DFT results

compound	space group	method	result
SnCdCu2Se2S2(100) surface	#5	DFT (r2SCAN)	ionization potential 5.06 eV
AlCo3Fe2(110) surface	#65	DFT (r2SCAN)	surface energy γ 2.81 J m-2
GaCr2	#139	DFT (r2SCAN)	heat of formation -0.08 eV per atom
Sc6Ru5Sn	Immm	DFT (r2SCAN)	volume 17.1 A^3/atom